RPBE//rev-vdW-DF2 run on decomposition SiI2N(CH3)2* → N(CH3)2* + SiI2* on Si/Ti-terminated C54-structured TiSi2(131) (axes a < b < c) (remark: an adsorbate has partly split; further bonds break past the saddle) finished: activation energy from the adsorbed reactant = 0.52 eV
RPBE//rev-vdW-DF2 run on splitting of CH2CCH* into CH2* and CHC* on the NiAl(100) surface with aluminum as the outermost layer finished: activation energy from the adsorbed reactant = 1.93 eV
RPBE//rev-vdW-DF2 run on loss of one H atom from adsorbed Pt(CH3)2(CO)2 to the Pt(111) surface, leaving Pt(CH2)(CH3)(CO)2* and H* finished: activation energy from the adsorbed reactant = 1.19 eV, energy of the activated complex relative to the reactant in the gas phase = 0.09 eV
RPBE//rev-vdW-DF2 run on reaction Sc(Me-amd)(Cp)* → Sc(Cp)* + Me-amd* on Sc/Si-terminated ScSi(010) (axes c < a < b), Me-amd: N,N'-dimethylacetamidinate finished: activation energy from the adsorbed reactant = 1.54 eV
r²SCAN+rVV10//rev-vdW-DF2 run on the reaction Pt(CH3)2(CO)2* → Pt(CH2)(CH3)(CO)2* + H* on Si-terminated PtSi(011) (axes b < a < c) precovered with 15.8 Si per nm², 1.58 nm² cell (remark: the same calculation in rev-vdW-DF2 missed its lab check on clean surfaces' barriers; the surface itself rearranges; the search may have missed a lower arrangement of the layer; a lower path, on which other bonds change too, may exist) finished: activation energy from the adsorbed reactant = 1.44 eV, energy of the activated complex relative to the reactant in the gas phase = 0.28 eV
RPBE//rev-vdW-DF2 run on CH3CH2I* → CH2CH2I* + H* on EtCp-precovered Rh(111) (1.9 EtCp/nm²), simulation cell of 1.57 nm² in the surface plane (remark: the barrier may be too high, as the path starts above the reactants' lowest state; only an estimate, as no saddle converged; a reactant or product has no intact minimum; further bonds break past the saddle) finished: activation energy from the adsorbed reactant = 1.60 eV
RPBE//rev-vdW-DF2 run on reaction Mo(N(CH3)2)4* → Mo(N(CH3)2)3* + N(CH3)2* on Mo(110) precovered with 11.4 Si per nm², simulation cell of 1.75 nm² in the surface plane (remark: includes a transfer of charge that depends on the cell, and is probably overstated; the surface itself rearranges; DFT didn't follow the whole path) finished: activation energy from the adsorbed reactant = 1.29 eV
optB88-vdW//rev-vdW-DF2 run on surface reaction CH3CCHCCH3_ads → CH3CCHCCH2_ads + H_ads on CoSi2(110), Co/Si termination (remark: the same calculation in rev-vdW-DF2 missed its lab check) finished: activation energy from the adsorbed reactant = 1.17 eV
r²SCAN+rVV10//rev-vdW-DF2 run on loss of one F atom from adsorbed CF3C(O)O to the Ir(100) surface, leaving CF2C(O)O* and F* (remark: the same calculation in rev-vdW-DF2 missed its lab check) finished: activation energy from the adsorbed reactant = 1.35 eV
r²SCAN+rVV10//rev-vdW-DF2 run on splitting of surface-bound Co(CH2CHCH2)(CO)3 into surface-bound Co(CH2CHCH)(CO)3 and H on the Co/Si-terminated (100) face of CoSi already carrying 20.5 adsorbed cobalt atoms per square nanometer, simulation cell of 1.56 nm² in the surface plane (remark: the same calculation in rev-vdW-DF2 missed its lab check on clean surfaces' barriers; the energy of spin polarization is rev-vdW-DF2's; an adsorbed state may be short-lived; it may split as it lands; DFT didn't follow the whole path; the slab's lower magnetic state isn't used) finished: activation energy from the adsorbed reactant = 0.86 eV
RPBE//rev-vdW-DF2 run on CH3CH2OH* → CH2CH2OH* + H* step on the (0001) facet of Ru precovered with 1.3 DMPD per nm², 1.59 nm² cell, dmpd: 2,4-dimethylpentadienyl (remark: the reactant is unbound in this method, so this means little) finished: activation energy from the adsorbed reactant = 0.96 eV
optB88-vdW//rev-vdW-DF2 run on surface reaction SiI2N(CH3)2* → N(CH3)2* + SiI2* on tetragonal MoSi2(110) (Mo/Si termination) (remark: the same calculation in rev-vdW-DF2 missed its lab check; an adsorbate has partly split; the barrier may be far too high, as the path may not begin at the reactant's lowest pose) finished: activation energy from the adsorbed reactant = 1.22 eV